{"compound": "FrHgNaTe2", "space_group": "Cmme, orthorhombic", "method": "r²SCAN+rVV10", "average volume per atom [Å^3/atom]": 39.5}
{"compound": "BaO12Ti6", "space_group": "P-1, triclinic", "method": "r²SCAN+U", "shear modulus of elasticity [GPa]": 34.4, "Young modulus [GPa]": 94.4, "lateral contraction ratio ν": 0.37, "theoretical density [g cm⁻³]": 4.43, "B [GPa]": 105, "universal anisotropy factor AU": 16}
{"compound": "BiNi2Y5", "space_group": "I4/mcm, tetragonal", "method": "r2SCAN meta-GGA", "electronic density of states N(EF) with SO coupling [per eV per atom]": 0.85}
{"compound": "B2 NdZn", "method": "r2SCAN meta-GGA", "L*": 79, "CIE 1976 a* coordinate": 0.00, "colour coordinate b*": 0.00, "CIELAB chroma C*": 0.00}